{"formula": "SiSn", "sg": "P-6m2", "case": "at 1.5 GPa", "xc": "HSE06", "volume [Å³ per atom]": 26.4}
{"formula": "B1 F1 Te1", "sg": "No. 160", "xc": "HSE06+D3(BJ)", "calculated smallest direct gap [eV]": 3.496}
{"formula": "Pb1 Se2", "sg": "No. 205", "case": "biaxially strained by +2.4% in the (111) plane", "xc": "HSE06", "remark": "without LO-TO splitting", "highest zone-center phonon frequency [cm⁻¹]": 280}
{"formula": "ordered W0.5Mo0.5", "sg": "No. 67", "xc": "PBEsol", "transverse speed of sound in a polycrystal [km/s]": 3.089, "elastic Debye temperature [K]": 411.4}
{"formula": "Au2AgAl", "sg": "R-3m", "xc": "BLYP", "resistivity times mean free path, ρλ (in the basal plane) [10⁻¹⁶ Ω m²]": 12.93, "resistivity times mean free path, ρλ (along c) [10⁻¹⁶ Ω m²]": 14.27}
{"formula": "B1 In3 N5 Sc1", "sg": "No. 160", "xc": "LAK", "calculated smallest direct gap [eV]": 0.847}
{"formula": "F6 Ni1 Pd1", "sg": "No. 148", "case": "shear strain of +0.75% between the [0001] and [11-20] directions", "xc": "r²SCAN", "lowest optical phonon at the zone centre (negative if imaginary) [cm⁻¹]": 161.3}
{"formula": "F4 Zr1", "sg": "No. 43", "xc": "EV93", "mean electronic relative permittivity": 2.289, "long-wavelength refractive index (mean over directions)": 1.513, "lab value": "F4 Zr1 (monoclinic, C2/c): refractive index = 1.59 (at 589 nm, single value)"}
{"formula": "ordered Cs0.5Na0.5Cl", "sg": "No. 129", "xc": "LDA", "formation energy [eV per atom]": -2.16}
{"formula": "Au1 Pd1 S4 V2", "sg": "No. 164", "xc": "PET-MAD-S 1.6 (machine-learned potential)", "formation energy [eV per atom]": -0.85}
{"formula": "Ge1 Ni1 Rh2", "sg": "No. 123", "xc": "PBEsol", "elastic Debye temperature [K]": 395.5}
{"formula": "CdGdNiGe2", "sg": "F222", "xc": "HSE06", "calculated band gap [eV]": 0.00}
{"formula": "F4 Fe1 Li1", "sg": "No. 65", "case": "uniaxial strain ∥ [100]: -0.8%", "xc": "r2SCANh", "volume [Å³ per atom]": 10.6}
{"formula": "P2 Sc1 Ti2 Zr1", "sg": "No. 107", "xc": "LDA", "volume [Å³ per atom]": 15.6}
{"formula": "Na2 S3 Sc2 Te1", "sg": "No. 5", "xc": "PBEsol", "remark": "without LO-TO splitting", "highest zone-center phonon frequency [cm⁻¹]": 360}
{"formula": "Al1 Au2 Cd1", "sg": "No. 8", "xc": "r²SCAN", "density [g/cm³]": 12.37, "mean distance to the nearest neighbour [Å]": 2.714, "lattice constant a [Å]": 9.335, "lattice constant b [Å]": 3.478, "lattice constant c [Å]": 4.569, "β of the conventional cell [°]": 105.2}
{"formula": "CsKC8N6", "sg": "Cm", "xc": "LDA", "remark": "doubtful", "mean electron effective mass [electron masses]": 3.27}
{"formula": "Ge3 Pb1 Si8", "sg": "No. 156", "xc": "PET-OMAD-S (machine-learned potential)", "remark": "without LO-TO splitting", "highest zone-center phonon frequency [cm⁻¹]": 472}
{"formula": "Ag2 Cu1 Pd3", "sg": "No. 164", "xc": "HSE06", "longitudinal speed of sound in a polycrystal [km/s]": 3.990, "transverse speed of sound in a polycrystal [km/s]": 1.712, "elastic Debye temperature [K]": 231.1}
{"formula": "Al1 Co1 Ge1", "sg": "No. 129", "xc": "r2SCAN+rVV10", "volume [Å³ per atom]": 14.0}
{"formula": "Cd7Se6Te", "sg": "R3m", "xc": "B1WC", "calculated smallest direct gap [eV]": 0.767}
{"formula": "atokite (Pd3Sn)", "xc": "PBEsol", "shear modulus (Hill average) [GPa]": 67.00, "Young's modulus (Hill average) [GPa]": 178.7, "elastic constant C11 [GPa]": 245.6, "elastic constant C12 [GPa]": 146.0, "elastic constant C44 [GPa]": 81.69, "highest zone-centre vibration of the computed cell [cm⁻¹]": 214.3}
{"formula": "hexagonal HfB2", "xc": "HSE06", "remark": "without LO-TO splitting", "highest zone-center phonon frequency [cm⁻¹]": 830}
{"formula": "γ′-Pt3Al", "case": "biaxially strained by +1.6% in the (110) plane", "xc": "r2SCAN-L", "volume [Å³ per atom]": 15.3}
{"formula": "Al1 In2 Lu1 S1 Se5", "sg": "No. 1", "xc": "r2SCAN+SOC", "energy of mixing from In2LuAlS6 and In2LuAlSe6 in the R3 structure [meV/atom]": 0.560}
{"formula": "Ba4 Ge1 O8 Si1", "sg": "No. 31", "case": "at p = 8 GPa", "xc": "r²SCAN", "lowest optical phonon at the zone centre (negative if imaginary) [cm⁻¹]": 63.37}
{"formula": "PbSiS4", "sg": "I-4", "xc": "r²SCAN", "elastic Debye temperature [K]": 187.4}
{"formula": "Ge1 Ir1 Pt1", "sg": "No. 216", "xc": "PBEsol", "volume [Å³ per atom]": 15.8}
{"formula": "Ca1 Mg1 Te2", "sg": "No. 123", "xc": "mTASK", "mean electron effective mass [electron masses]": 0.27}
{"formula": "Au1 Ir3", "sg": "No. 65", "case": "lattice parameters set to Pt3Au values", "xc": "PBEsol", "electron-phonon coupling constant λ": 0.758, "electrons' mean free path at 300 K [nm]": 2.462}
{"formula": "Au1 Pd1 Sc1 Sn1", "sg": "No. 216", "case": "lattice parameters set to ScPdCuSn values", "xc": "r2SCAN+SOC", "density of states within about 0.2 eV of the Fermi level [states/eV per atom]": 0.360, "mean Fermi velocity [10⁵ m/s]": 6.512}
{"formula": "Ga1 Mg1 Ta1 Zn1", "sg": "No. 119", "xc": "HSE06", "elastic Debye temperature [K]": 319.8}